Simulation summary

Q: What does HSE06 hybrid DFT give for a (100)-oriented slab of GaZn2AgS4 (~11 Å slab cut parallel to {110} of the tetragonal parent structure, with O occupying the outermost S sites)?
A: The calculated band-gap energy is 3.1 eV.